First-principles data

crystal	system	theory	remark	result
B on Si's site with added H near the interface of pseudomorphic Si0.75Ge0.25 on Si(001)	7.5 Å from interface 1 on the Si side	HSE06	one site in one model; not checked against measurements	passivation reaction energy relative to H2 molecules, with the Fermi level at Si0.75Ge0.25 midgap (negative if exothermic) 0.72 eV
an O vacancy with added 2 H near the interface of SiO2 on the polar faces of GaN	0.7 Å into the amorphous SiO2 from interface 1, the Ga face, (0001), of GaN against SiO2	r²SCAN	one site in one model; not checked against measurements	passivation reaction energy relative to H2 molecules, with the Fermi level at GaN midgap (negative if exothermic) -1.45 eV
Sn_Ga with added H near the a-Al2O3/a-InGaZnO4 interface	z = 2.5 Å into amorphous InGaZnO4, with z = 0 at interface 2	HISS	one site in one model; not checked against measurements	energy change on passivation, atoms exchanged with H2 molecules, Fermi level at midgap of amorphous InGaZnO4 (negative if exothermic) -1.78 eV
near-interfacial V_O defect with one H atom added, a-SiO2 on a-InGaZnO4	z = 1.5 Å into amorphous SiO2, with z = 0 at interface 2	r²SCAN	one site in one model; includes a wider rearrangement of the stack; an unsure charge correction; the passivant doesn't stay bonded at the defect; not checked against measurements	energy change on passivation, atoms exchanged with H2 molecules, Fermi level at midgap of amorphous InGaZnO4 (negative if exothermic) -1.69 eV
Pt on Si's site with added H near the interface of SiO2 on Si0.75Ge0.25(001) strained to Si	3.4 Å into the Si0.75Ge0.25 from interface 1	HSE06	one site in one model; not checked against measurements	passivation reaction energy relative to H2 molecules, with the Fermi level at Si0.75Ge0.25 midgap (negative if exothermic) -0.25 eV
C on Si's site with added H near the interface of SiO2 on the polar faces of 4H-SiC	6.4 Å into the 4H-SiC from interface 2, the C face, (000-1), of 4H-SiC against SiO2	r²SCAN	one site in one model; the passivant doesn't stay bonded at the defect; not checked against measurements	passivation reaction energy referenced to H2 molecules, with the Fermi level at midgap of 4H-SiC (negative = exothermic) 0.60 eV
Si on Ga's site with added H near the interface of pseudomorphic Al0.25Ga0.75N on GaN(0001)	4.2 Å into the Al0.25Ga0.75N from interface 1, the Ga face, (0001), of GaN against Al0.25Ga0.75N	HSE06	one site in one model; the passivant doesn't stay bonded at the defect; its depth differs with its charge; not checked against measurements	passivation reaction energy relative to H2 molecules, with the Fermi level at GaN midgap (negative if exothermic) 1.04 eV